According to r2SCAN, HfNb3CN2 in Imm2 has a volume of 12.5 Å³/atom.
According to PBEsol, ordered AlAs0.2Sb0.8 in R3m has a volume of 28.0 Å³/atom.
According to r2SCAN, NaGaO2 in R-3m (+3% biaxial strain in the (0001) plane) has a strain perpendicular to the (0001) plane of -1.383 %.
According to OFR2, Ni2AuZn3 in P4/mmm has a volume of 12.8 Å³/atom.
According to r2SCAN, Ni3Ag2CuO6 in C2/m (remark: doubtful) has a bulk modulus K of 175 GPa.
According to r2SCAN, Ga4P2AsSb in P-4m2 has a formation energy of -0.38 eV/atom.
According to AM05, Al3P2Sb in Cm has a theoretical band gap of 0.58 eV.
According to MS-B86bl, Hf3SSe2Te3 in P3m1 (-3% biaxial strain in the (0001) plane) has a theoretical band gap of 0.00 eV.
At the LDA level, BaYPd2P2 in P-3m1 shows a DOS within ~0.2 eV of E_F of 0.240 states/eV per atom.
According to v2-sregTM, FeIr5 in Cmmm has a DOS within ~0.4 eV of E_F of 1.014 states/eV per atom and a maximum spin magnetic moment on a single atom of 2.801 μB.
At the Stillinger-Weber (force field) level, Hg4SSeTe2 in P-42m shows a lowest optical-branch frequency at the BZ center (negative for an imaginary mode) of 53.61 cm^-1.
According to HLE17, ZnHg2Mg2Te5 in R3m has a CBM effective mass of 0.09 m_0.